First-principles data

Calculations on Al2Ca3Si3O12 (Ia-3d) (ion: Mn2+) with r2SCAN+U, scaled to measurement yield a Mn²⁺ emission energy (r2SCAN+U) of 2.08 eV.
With r2SCAN+U, scaled to measurement, we obtain for Cs2Mg2W3O12 (P213) (ion: Mn2+) a Mn²⁺ emission energy (r2SCAN+U) of 1.82 eV.